First-principles data

Q: What does B3LYP give for α-ThSi2-type LaSi2?
A: The enthalpy of formation is -0.5 eV atom⁻¹.
As measured, LaSi2 (I41/amd) has a formation enthalpy of -44.4 kcal/mol, or -0.642 eV/atom (298 K).

Task: estimate the SCAN result for cubic YbP (Fm-3m, #225).
Answer: enthalpy of formation -1.4 eV atom⁻¹